First-principles data

formula  case  functional  remark  result
SiO2 on 4H-SiC(11-20)  O atom (bonded to 2 Si at 1.56 to 1.65 Å with an angle of 172°; 4.4 Å from the defect's centre; 4.6 Å into the amorphous SiO2 from the interface) at an O vacancy (charge -2; 2.0 Å into the amorphous SiO2 from the interface) in a stack  PBEsol ΔSCF on HSE06 geometries  atoms' shifts narrowly missed their lab check; one small model of the interface; its carriers may lie in a trap of the stack's own; the defect has rebonded away from its first site  O 1s final-state shift, referenced to the mean peak position in the interior of the pristine amorphous SiO2 -0.07 eV
a-Al2O3/a-InGaZnO4 stack  O atom (bonded to 4 Al at 1.85 to 1.98 Å; 4.0 Å from the defect's centre; 1.1 Å into the amorphous Al2O3 from the interface) at an O vacancy (charge +2; 5.1 Å into the amorphous Al2O3 from the interface) in a stack  PBEsol ΔSCF on HSE06 geometries  atoms' shifts narrowly missed their lab check; one small model of the interface; includes a wider rearrangement of the stack  O 1s final-state shift, referenced to the mean peak position in the interior of the pristine amorphous Al2O3 -0.04 eV